| Compound | Space group | Case | Theory | Remark | Result |
|---|---|---|---|---|---|
| La3BiO6 | R-3 | holes | r2SCAN with spin–orbit coupling | - | thermopower S with 1e+18 carriers/cm³ at 900 K 740 μV K⁻¹; thermopower S with 1e+19 carriers/cm³ at 900 K 542 μV K⁻¹; thermopower S with 1e+20 carriers/cm³ at 900 K 343 μV K⁻¹; thermopower S with 1e+21 carriers/cm³ at 900 K 133 μV K⁻¹ |
| trigonal scandium aluminum tungsten oxide (ScAlWO6) | P-31c, No. 163 | positive charge carriers (holes) | r2SCAN with spin–orbit coupling | - | thermopower S with 1e+18 carriers/cm³ at 900 K 855 μV K⁻¹; thermopower S with 1e+19 carriers/cm³ at 900 K 657 μV K⁻¹; thermopower S with 1e+20 carriers/cm³ at 900 K 459 μV K⁻¹; thermopower S with 1e+21 carriers/cm³ at 900 K 262 μV K⁻¹ |
| monoclinic Hg(IO3)2 | P21, No. 4 | positive charge carriers (holes) | r2SCAN with spin–orbit coupling | - | thermopower S with 1e+18 carriers/cm³ at 900 K 747 μV K⁻¹; thermopower S with 1e+19 carriers/cm³ at 900 K 549 μV K⁻¹; thermopower S with 1e+20 carriers/cm³ at 900 K 352 μV K⁻¹; thermopower S with 1e+21 carriers/cm³ at 900 K 170 μV K⁻¹ |
| CdZn4O5 | I-4m2 | electrons | r2SCAN with spin–orbit coupling | The undoped crystal's own electrons and holes change the coefficient by 10 μV/K or more up to 10¹⁸ per cm³ at 900 K, and the second set's often at heavier doping and lower temperature too. Those values hang on the gap, and on giving electrons and holes the same relaxation time. r2SCAN usually makes a gap too narrow. HSE06 gives these bands a gap of 1.88 eV | thermopower S with 1e+18 carriers/cm³ at 900 K -332 μV K⁻¹; thermopower S with 1e+19 carriers/cm³ at 900 K -221 μV K⁻¹; thermopower S with 1e+20 carriers/cm³ at 900 K -85 μV K⁻¹ |
| NaBaBi | P-62m | electrons | HSE06 with spin–orbit coupling | - | thermopower S with 1e+18 carriers/cm³ at 900 K -276 μV K⁻¹; thermopower S with 1e+19 carriers/cm³ at 900 K -189 μV K⁻¹; thermopower S with 1e+20 carriers/cm³ at 900 K -123 μV K⁻¹ |
| monoclinic CsC2N5 | C2/c, No. 15 | electrons in the conduction band | r2SCAN with spin–orbit coupling | The electrons are so heavy that they may hop rather than move in bands, which the calculation assumes | thermopower S with 1e+18 carriers/cm³ at 900 K -791 μV K⁻¹; thermopower S with 1e+19 carriers/cm³ at 900 K -593 μV K⁻¹; thermopower S with 1e+20 carriers/cm³ at 900 K -394 μV K⁻¹; thermopower S with 1e+21 carriers/cm³ at 900 K -196 μV K⁻¹ |
| rhombohedral gallium aluminum phosphide (GaAlP2) | R3m, No. 160 | electrons in the conduction band | HSE06 with spin–orbit coupling | - | thermopower S with 1e+18 carriers/cm³ at 900 K -643 μV K⁻¹; thermopower S with 1e+19 carriers/cm³ at 900 K -445 μV K⁻¹; thermopower S with 1e+20 carriers/cm³ at 900 K -253 μV K⁻¹; thermopower S with 1e+21 carriers/cm³ at 900 K -109 μV K⁻¹ |
| TiO(SO4) | Pnma | electrons | r2SCAN with spin–orbit coupling | - | thermopower S with 1e+18 carriers/cm³ at 900 K -759 μV K⁻¹; thermopower S with 1e+19 carriers/cm³ at 900 K -560 μV K⁻¹; thermopower S with 1e+20 carriers/cm³ at 900 K -361 μV K⁻¹; thermopower S with 1e+21 carriers/cm³ at 900 K -161 μV K⁻¹ |
| monoclinic scandium tantalum sulfide (ScTaS4) | P2/m, No. 10 | electrons in the conduction band | HSE06 with spin–orbit coupling | - | thermopower S with 1e+18 carriers/cm³ at 900 K -189 μV K⁻¹; thermopower S with 1e+19 carriers/cm³ at 900 K -436 μV K⁻¹; thermopower S with 1e+20 carriers/cm³ at 900 K -290 μV K⁻¹; thermopower S with 1e+21 carriers/cm³ at 900 K -93 μV K⁻¹ |
| orthorhombic Sr-Pb compound Sr2Pb | Pnma, No. 62 | electrons in the conduction band | r2SCAN with spin–orbit coupling | The undoped crystal's own electrons and holes change the coefficient by 10 μV/K or more up to 10¹⁸ per cm³ at 600 K and up to 10¹⁹ at 900 K, and the second set's often at heavier doping and lower temperature too. Those values hang on the gap, and on giving electrons and holes the same relaxation time. r2SCAN usually makes a gap too narrow. HSE06 gives these bands a gap of 0.12 eV | thermopower S with 1e+18 carriers/cm³ at 900 K -202 μV K⁻¹; thermopower S with 1e+19 carriers/cm³ at 900 K -254 μV K⁻¹; thermopower S with 1e+20 carriers/cm³ at 900 K -212 μV K⁻¹; thermopower S with 1e+21 carriers/cm³ at 900 K -101 μV K⁻¹ |
| C18H15AgN4O4 | P-1 | electrons | HSE06 with spin–orbit coupling | The electrons are so heavy that they may hop rather than move in bands, which the calculation assumes | thermopower S with 1e+18 carriers/cm³ at 900 K -785 μV K⁻¹; thermopower S with 1e+19 carriers/cm³ at 900 K -587 μV K⁻¹; thermopower S with 1e+20 carriers/cm³ at 900 K -388 μV K⁻¹; thermopower S with 1e+21 carriers/cm³ at 900 K -187 μV K⁻¹ |
| monoclinic Ag2CdSiTe2Se2 | C2, No. 5 | electrons in the conduction band | HSE06 with spin–orbit coupling | - | thermopower S with 1e+18 carriers/cm³ at 900 K -390 μV K⁻¹; thermopower S with 1e+19 carriers/cm³ at 900 K -206 μV K⁻¹; thermopower S with 1e+20 carriers/cm³ at 900 K -103 μV K⁻¹ |